r2SCAN gives a dilute solid solution of copper in filled skutterudite LaRu4Sb12 (remark: it replaces Ru; with a chemical potential of -0.98 eV for the replaced atom) a heat of solution with respect to the pure elemental solute of -0.43 eV. r2SCAN predicts that dilute B_Si in ThRu2Si2 (I4/mmm) (remark: with a chemical potential of -1.94 eV for the replaced atom) has a heat of solution with respect to the pure elemental solute of -0.45 eV. r2SCAN gives a dilute solid solution of aluminum in LaNiBN (P4/nmm) (remark: it replaces B; with a chemical potential of -0.64 eV for the replaced atom) a heat of solution with respect to the pure elemental solute of 0.12 eV. r2SCAN gives a dilute solid solution of silicon in Mo5Ge3 (I4/mcm) (remark: it replaces Ge; with a chemical potential of -0.14 eV for the replaced atom) a heat of solution with respect to the pure elemental solute of -0.92 eV. r2SCAN predicts that a dilute solid solution of phosphorus in ordered TiGe0.5Si1.5 (Pmmn) (remark: it replaces Ge; with a chemical potential of 0.0 eV for the replaced atom) has a heat of solution with respect to the pure elemental solute of -0.38 eV. r2SCAN predicts that a dilute solid solution of ruthenium in W (Pm-3n) (remark: it replaces W) has a heat of solution with respect to the pure elemental solute of -0.02 eV, a volume change of -2.8 Å³ per solute atom and a vacancy–solute binding energy at the most strongly binding neighbor site of 0.22 eV. r2SCAN predicts that a dilute Mn solute in Ti3Al (Pmmn) (remark: it replaces Ti; with a chemical potential of -0.11 eV for the replaced atom) has a heat of solution with respect to the pure elemental solute of 0.13 eV. r2SCAN gives a dilute solid solution of magnesium in SrRu2P2 (I4/mmm) (remark: it replaces Sr; with a chemical potential of -2.7 eV for the replaced atom) a heat of solution with respect to the pure elemental solute of -0.04 eV. r2SCAN gives a dilute solid solution of tin in Sc5Ge4 (Pnma) (remark: it replaces Ge; with a chemical potential of -0.87 eV for the replaced atom) a heat of solution with respect to the pure elemental solute of -0.25 eV. r2SCAN predicts that a dilute Sn solute in WFe2 (P63/mmc) (remark: it replaces W; with a chemical potential of 0.0 eV for the replaced atom) has a heat of solution with respect to the pure elemental solute of 0.21 eV. r2SCAN gives a dilute Al solute in MgAg2In (Fm-3m) (remark: it replaces In; with a chemical potential of -0.15 eV for the replaced atom) a heat of solution with respect to the pure elemental solute of -0.17 eV. r2SCAN predicts that a dilute solid solution of silicon in WC-type MoP (remark: it replaces P; with a chemical potential of -1.42 eV for the replaced atom) has a heat of solution with respect to the pure elemental solute of -0.61 eV.